crystal, symmetry, theory, "energy of mixing ΔE_mix (reference states: Ag2CuTaTe4 and Li2CuTaTe4, both in space group P-42m) [meV per atom]"
LiAgCuTaTe4, "P222, no. 16", HSE06, -2.322